Q: What does r2SCAN, for the best-conducting or the mean polarisation give for Ag2LaCaO4 (P4/mmm)?
A: The photon energy at which transitions between bands give an ε2 of 1 for the best-conducting or the mean polarisation is 2.67 eV and the energy of the lowest plasmon for the best-conducting or the mean polarisation is 1.91 eV.

Task: estimate the r2SCAN, for the best-conducting or the mean polarisation result for Ta4N5 (I4/m).
Answer: photon energy at which transitions between bands give an ε2 of 1 for the best-conducting or the mean polarisation 0.80 eV and energy of the lowest plasmon for the best-conducting or the mean polarisation 3.05 eV

Q: What does r2SCAN, for the best-conducting or the mean polarisation give for Hf2BaN3 (P-3m1)?
A: The photon energy at which transitions between bands give an ε2 of 1 for the best-conducting or the mean polarisation is 0.35 eV.

Q: What does r2SCAN, for the best-conducting or the mean polarisation give for Y2V2O7 (Fd-3m)?
A: The photon energy at which transitions between bands give an ε2 of 1 for the best-conducting or the mean polarisation is 0.45 eV.

Task: estimate the r2SCAN, for the best-conducting or the mean polarisation result for Nd3N2S (P-3m1).
Answer: photon energy at which transitions between bands give an ε2 of 1 for the best-conducting or the mean polarisation 0.79 eV and energy of the lowest plasmon for the best-conducting or the mean polarisation 1.76 eV

Q: What does r2SCAN, for the best-conducting or the mean polarisation give for Ca2YCu3O6 (C2/m)?
A: The photon energy at which transitions between bands give an ε2 of 1 for the best-conducting or the mean polarisation is 2.18 eV and the energy of the lowest plasmon for the best-conducting or the mean polarisation is 1.98 eV.

Task: estimate the r2SCAN, for the best-conducting or the mean polarisation result for Ag2LaBaO4 (P4/mmm).
Answer: photon energy at which transitions between bands give an ε2 of 1 for the best-conducting or the mean polarisation 2.38 eV and energy of the lowest plasmon for the best-conducting or the mean polarisation 1.85 eV